AgCrS2 (R3m), +1.5% uniaxial strain along [1-100]
functional: DFT-PBEsol
remark: doubtful
me*: 0.68 mₑ

GeSi3O8 (P3), at 3 GPa
functional: DFT-r2SCAN
me*: 0.59 mₑ